Formula	Case	Method	Remark	Core-level Hf 4f7/2 binding-energy shift (relative to Hf bonded to 4 N in gaseous Hf(NEtMe)4) [eV]	Initial-state part of the Hf 4f7/2 shift (relative to Hf bonded to 4 N in gaseous Hf(NEtMe)4) [eV]	Final-state (screening) part of the Hf 4f7/2 shift (relative to Hf bonded to 4 N in gaseous Hf(NEtMe)4) [eV]
monoclinic HfO2(001) hydroxylated to 7.6 bridged OH groups/nm²	Hf atom (in C6H16HfN2; bonded to 2 N, and to 3 O of the surface) of the adsorbed product of the step O-H* + O-Hf(NEtMe)3* → (O)2Hf(NEtMe)2* + HNEtMe (earlier: Hf(NEtMe)4 binds at O-H and loses NEtMe as HNEtMe), adsorbate coverage of 0.95 per nm²	r2SCAN ΔSCF on r2SCAN+rVV10 geometries	not checked against measurements; the product may have lower forms; less sure for a transition metal in a compound	0.71	1.44	-0.73